Simulation summary

HfSiO4 [I4_1/amd], V_Hf-Ti_Hf, charge 0 / DFT (r2SCAN) / Bader charge of one O atom 1.2 Å from the defect center -1.34 e / Bader charge of one O atom 1.9 Å from the defect center -0.77 e / mean Bader charge on the 3 O atoms in the lower-valued of 2 groups at 2.6 Å from the defect centre -1.45 e / Bader charge on a single O atom at 2.6 Å from the defect centre, the higher of 2 distinct values there -0.79 e / Bader charge of one O atom 2.8 Å from the defect center -1.43 e / Bader charge of one O atom 2.9 Å from the defect center -0.84 e
reaction RhCp(CO)2* → Rh(CO)2* + (Cp)* on Rh(211) precovered with 7.3 CO per nm², 1.78 nm² cell / optB88-vdW//rev-vdW-DF2 (remark: the same calculation in rev-vdW-DF2 missed its lab check on clean surfaces' barriers; the barrier may be too high, as the path starts above the reactants' lowest state) / transition-state energy relative to the adsorbed reactant 0.85 eV / transition-state energy relative to the gas-phase reactant -2.56 eV
amorphous In-Ga mixed oxide with a molar In-to-Ga ratio of 1:5, Ga atom (bonded to 5 O at 1.84 to 2.27 Å), defect-free, quenched sample 5 / r2SCAN with semicore states (remark: such values missed their lab check; a learned potential made the glass; the sign means little, as η is near 1) / nuclear quadrupole coupling constant C_Q of ⁷¹Ga -18.7 MHz
amorphous In-Zn mixed oxide with a molar In-to-Zn ratio of 1:5, Zn atom (bonded to 4 O; to 5 O without the defect; 2.44 Å from the defect) at interstitial H (charge +1; as a hydroxyl; nearest metals Zn at 2.4 Å, Zn at 2.5 Å, Zn at 2.5 Å, Zn at 2.6 Å and Zn at 2.6 Å) / DFT (r2SCAN) (remark: not checked against measurements; a learned potential made the glass; includes a lasting rearrangement of the glass; without the cell's charged background, about 0.2 eV higher per unit of positive charge; with the core hole its sign may differ) / initial-state Zn 1s core-level binding energy shift relative to the Zn average in the defect-free film -0.37 eV / initial-state zinc 1s core-electron binding energy minus that of the same atom without the defect 0.14 eV